We ran r²SCAN+rVV10 on Sr3Ta2S7 [C2/m] (at 1 GPa) (remark: doubtful) and found that its density of states within about 0.4 eV of the Fermi energy is 0.230 states/eV per atom.
When trigonal Al$_3$B$_3$N$_5$As [P3m1, No. 156] is calculated with rev-vdW-DF2 (remark: doubtful), the density of states within about 0.4 eV of the Fermi energy is 0.074 states/eV per atom.
We ran DFT (PBE) on tetragonal NiCoLi$_2$O$_4$ [I$\bar{4}$m2, No. 119] and found that its density of states within about 0.4 eV of the Fermi energy is 0.492 states/eV per atom and its degree of spin polarisation around E$_F$ is -24.22 %.
We ran rev-vdW-DF2 on monoclinic ReWS$_4$ [P2$_1$/m, No. 11] (under 2 GPa pressure) and found that its density of states within about 0.4 eV of the Fermi energy is 0.332 states/eV per atom.
When hexagonal tungsten triselenide (WSe$_3$) [P6/mmm, No. 191] is calculated with DFT (r2SCAN), the density of states within about 0.4 eV of the Fermi energy is 0.701 states/eV per atom.
When monoclinic Ni$_3$PtTi$_4$Si$_4$ [Pm, No. 6] (+2.4% biaxial (001) strain at constant perpendicular cell length) is calculated with DFT (PBEsol) (remark: doubtful: the average over energy may be far from the value at the Fermi level itself, and can even change the other way), the density of states within about 0.4 eV of the Fermi energy is 0.559 states/eV per atom.
We ran AM05 on tetragonal MoKO$_4$ [I4$_1$/a, No. 88] (remark: doubtful) and found that its density of states within about 0.4 eV of the Fermi energy is 0.814 states/eV per atom.
We ran DFT (PBEsol) on Au9HgSn2 [C2] and found that its density of states within about 0.4 eV of the Fermi energy is 0.290 states/eV per atom.
When orthorhombic Zr$_2$HfGeS$_8$ [Pmm2, No. 25] is calculated with DFT (PBEsol), the density of states within about 0.4 eV of the Fermi energy is 0.345 states/eV per atom.
We ran rVV10 on trigonal GeInGa$_3$Te$_7$ [P3m1, No. 156] (in the GeBiGa$_3$Te$_7$ lattice) and found that its density of states within about 0.4 eV of the Fermi energy is 0.497 states/eV per atom.
When orthorhombic Mo$_3$CB$_2$ [Amm2, No. 38] is calculated with DFT (r2SCAN), the density of states within about 0.4 eV of the Fermi energy is 0.443 states/eV per atom.
We ran DFT-LDA on rhombohedral NiHgO$_2$ [R$\bar{3}$m, No. 166] (remark: doubtful) and found that its density of states within about 0.4 eV of the Fermi energy is 0.442 states/eV per atom.
We ran revPBE on monoclinic NiCo$_2$VSi$_2$ [P2$_1$/m, No. 11] (+0.5% strain applied along the [001] axis) and found that its density of states within about 0.4 eV of the Fermi energy is 0.867 states/eV per atom.
When orthorhombic Al$_5$Cu$_4$Pt$_3$ [Cmm2, No. 35] (in the Co$_3$Cu$_4$Al$_5$ lattice) is calculated with DFT (PBE), the density of states within about 0.4 eV of the Fermi energy is 0.330 states/eV per atom.
We ran DFT (r2SCAN) on tetragonal Ni$_6$Pt$_5$Mn [P4/mmm, No. 123] ((001) plane strained biaxially by -2%) and found that its density of states within about 0.4 eV of the Fermi energy is 0.949 states/eV per atom, its degree of spin polarisation around E$_F$ is -52.78 %, its highest spin magnetic moment among all atomic sites is 3.754 Bohr magnetons, its E$_{strained}$ − E$_{unstrained}$ is 7.975 meV/atom and its average in-plane stress (tensile positive) is -4.843 GPa.
When hexagonal Sn$_2$InAg$_9$ [P$\bar{6}$m2, No. 187] ((11$\bar{2}$0) plane strained biaxially by +2.4%) is calculated with DFT (PBE), the density of states within about 0.4 eV of the Fermi energy is 0.317 states/eV per atom, the E$_{strained}$ − E$_{unstrained}$ is 4.501 meV/atom and the average in-plane stress (tensile positive) is 1.796 GPa.
We ran DFT-LDA on orthorhombic nickel digermanide (NiGe$_2$) [Cmce, No. 64] and found that its density of states within about 0.4 eV of the Fermi energy is 0.372 states/eV per atom.
When monoclinic NbTaZrPtS$_8$ [P2/m, No. 10] is calculated with DFT (PBEsol), the density of states within about 0.4 eV of the Fermi energy is 0.425 states/eV per atom.
We ran DFT (r2SCAN) on monoclinic Sn$_8$Cu$_3$Au$_5$ [C2/m, No. 12] (+1.5% biaxial (001) strain at constant perpendicular cell length) and found that its density of states within about 0.4 eV of the Fermi energy is 0.343 states/eV per atom, its E$_{strained}$ − E$_{unstrained}$ is 5.678 meV/atom and its average in-plane stress (tensile positive) is 2.692 GPa.
We ran DFT (PBE) on monoclinic Pd$_5$Pt$_3$Si$_8$ [Cm, No. 8] and found that its density of states within about 0.4 eV of the Fermi energy is 0.263 states/eV per atom.
We ran DFT (PBEsol) on Nb3CN2 [C2/m] (+3.6% uniaxial strain along [001]) and found that its density of states within about 0.4 eV of the Fermi energy is 0.394 states/eV per atom.
We ran DFT (PBE) on cubic Ti$_4$MnMgO$_8$ [F$\bar{4}$3m, No. 216] and found that its density of states within about 0.4 eV of the Fermi energy is 0.489 states/eV per atom, its degree of spin polarisation around E$_F$ is -30.63 % and its highest spin magnetic moment among all atomic sites is 4.382 Bohr magnetons.
We ran DFT (PBEsol) on triclinic NbNaOH$_3$ [P$\bar{1}$, No. 2] (under 3 GPa pressure) and found that its density of states within about 0.4 eV of the Fermi energy is 0.172 states/eV per atom.
When monoclinic ordered Sn$_{0.5}$Ge$_{0.5}$Se$_2$ [P2$_1$/c, No. 14] is calculated with PW91 (remark: doubtful), the density of states within about 0.4 eV of the Fermi energy is 0.212 states/eV per atom.
We ran DFT-LDA on Zr6TiN7 [R-3m] (+1.5% biaxial strain in the (0001) plane) and found that its density of states within about 0.4 eV of the Fermi energy is 0.340 states/eV per atom, its E$_{strained}$ − E$_{unstrained}$ is 7.177 meV/atom and its average in-plane stress (tensile positive) is 6.775 GPa.
We ran DFT (PBE) on Hf2Ti5N7 [Immm] (-3.6% biaxial strain in the (001) plane, other dimensions held) and found that its density of states within about 0.4 eV of the Fermi energy is 0.350 states/eV per atom.
When monoclinic NiPtCo$_2$Ge$_8$ [C2/m, No. 12] ((001) plane strained biaxially by +0.8%) is calculated with DFT (PBEsol), the density of states within about 0.4 eV of the Fermi energy is 0.340 states/eV per atom, the E$_{strained}$ − E$_{unstrained}$ is 1.017 meV/atom and the average in-plane stress (tensile positive) is 1.362 GPa.
We ran DFT (PBE) on Tl2Ba2CuO6 [I4/mmm] (remark: doubtful) and found that its density of states within about 0.4 eV of the Fermi energy is 0.122 states/eV per atom and its degree of spin polarisation around E$_F$ is -7.22 %.
We ran DFT (PBE) on tetragonal HgSnPb$_2$Te$_4$ [P4/mmm, No. 123] and found that its density of states within about 0.4 eV of the Fermi energy is 0.265 states/eV per atom.
When Ti3TaNb4Ru8 [P4mm] (at 8 GPa) is calculated with PBE+SOC, the density of states within about 0.4 eV of the Fermi energy is 0.759 states/eV per atom.
We ran PBE+rVV10L on Sb2BiClI2 [Pmc21] and found that its density of states within about 0.4 eV of the Fermi energy is 0.213 states/eV per atom.
When orthorhombic NbV$_2$TiO$_8$ [Cmmm, No. 65] is calculated with DFT-LDA, the density of states within about 0.4 eV of the Fermi energy is 0.468 states/eV per atom, the degree of spin polarisation around E$_F$ is 82.33 % and the highest spin magnetic moment among all atomic sites is 1.255 Bohr magnetons.